First-principles data

crystal	symmetry	functional	remark	result
ZnHg4Se5	I-4	DFT (PBEsol)	without LO-TO splitting	highest optical phonon frequency at Γ 202 cm^-1
Sn2GePb9	P3m1	DFT (PBEsol)	-	atomic volume 38.4 Å³/atom